Computed values

crystal  space group  case  expt.  theory  remark  result
Ag$_{2}$HgSnS$_{2}$Se$_{2}$  Fmm2  +2.4% biaxial strain parallel to (001)  -  r2SCAN meta-GGA  -  strain energy per atom 3.755 meV/atom; mean in-plane normal stress in the tension-positive convention 0.934 GPa
Cu$_{3}$Al  I4/mmm  -  Cu3Al (phase not stated): formation enthalpy -16.8 kcal/mol (298 K)  DFT (PBEsol)  -  enthalpy of formation -0.20 eV/atom
Ru$_{2}$GaAl  P4/mmm  -  -  HSE06 hybrid DFT  -  calculated E$_{g}$ 0.00 eV
CsMgAgS$_{2}$  Cmme  -  -  optPBE-vdW  -  mean atomic volume 28.1 A^3/atom
β-tellurium(VI) oxide  -  -1% biaxial strain parallel to (0001)  -  DFT (PBEsol)  -  strain energy per atom 1.256 meV/atom; mean in-plane normal stress in the tension-positive convention -1.363 GPa
HfFeNiSi$_{2}$  I-4m2  uniaxially strained by -2.4% along [001]  -  r2SCAN meta-GGA  without LO-TO splitting  highest optical phonon frequency at Γ 552 cm⁻¹
MgMnP  P4/nmm  -  -  PBEsol+SOC  -  net magnetization 0.71 Bohr magnetons per atom
Mg$_{3}$HgS$_{2}$SeTe  Cm  -  -  PBEsol+D3(BJ)  doubtful  hole effective mass m$_{h}$* harmonically averaged over directions 0.540 m0
B2 MnPd  Pm-3m  -2.4% biaxial strain parallel to (001)  -  MACE-MPA-0 (machine-learned potential)  not the ground state  strain energy per atom 2.588 meV/atom; mean in-plane normal stress in the tension-positive convention -0.883 GPa
ScLaPt$_{2}$Al$_{2}$  P-3m1  -  -  HISS  -  calculated E$_{g}$ 0.00 eV
BaSnN2  I-42d  -  -  r²SCANh  -  calculated minimum direct energy gap 2.639 eV
Y$_{3}$Au$_{2}$In  P4/mmm  -2% biaxial strain parallel to (100)  -  WC  -  mean atomic volume 22.9 A^3/atom
Fe3CoMn2  P4/mmm  at 10 GPa  -  DFT (PBEsol)  doubtful  lowest ω$_{opt}$(Γ) (< 0 if imaginary) 136.6 cm⁻¹
Mg$_{3}$Zn$_{5}$Ge$_{4}$  P-43m  -  -  r²SCAN-L  -  enthalpy of formation -0.08 eV/atom
full-Heusler MnCo$_{2}$Al  -  +0.8% biaxial strain parallel to (001)  -  MACE-MPA-0 (machine-learned potential)  -  strain energy per atom 1.187 meV/atom; mean in-plane normal stress in the tension-positive convention 2.032 GPa
Ag$_{4}$Cl$_{3}$Br  I-42m  uniaxially strained by -1.5% along [001]  -  DFT (PBEsol)  -  mean atomic volume 26.3 A^3/atom
In$_{4}$AlPAs$_{4}$  Imm2  uniaxially strained by +1% along [100]  -  HSE06 hybrid DFT  -  calculated minimum direct energy gap 0.917 eV; strain energy per atom 0.738 meV/atom; σ (uniaxial, tension positive) 0.884 GPa
RuCu$_{8}$  I4/mmm  under 3 GPa  -  HSE06 hybrid DFT  -  N(E) within ~0.2 eV of E$_{F}$ 0.380 states/eV per atom
CuZnGaSe3  Cm  -  -  DFT (PBEsol)  without LO-TO splitting  highest optical phonon frequency at Γ 259 cm⁻¹
BaAgGe3  I4mm  -  -  r2SCAN meta-GGA  -  lowest ω$_{opt}$(Γ) (< 0 if imaginary) 80.69 cm⁻¹
Ni5Si  Cmmm  -  -  MACE-MPA-0 (machine-learned potential)  -  enthalpy of formation -0.28 eV/atom
Ta$_{2}$PtPd  Cmmm  -  -  HSE06 hybrid DFT  -  speed of sound (shear waves, polycrystal) 2.502 km s⁻¹; elastic Debye temperature θ$_{D}$ 330.5 K
K$_{2}$WOCl$_{5}$  I4mm  at the lattice parameters of Rb$_{2}$WOCl$_{5}$  -  MACE-MPA-0 (machine-learned potential)  without LO-TO splitting  highest optical phonon frequency at Γ 853 cm⁻¹
CH3Cl  Cmc21  -  -  optB88-vdW  -  calculated minimum direct energy gap 5.443 eV